Calculated properties

- In$_3$MgAsTe$_4$ (space group #8): PBE atomic volume 35.5 A^3/atom
- LiBeGe (space group P-6m2): PBEsol net spin moment 0.00 Bohr magnetons per atom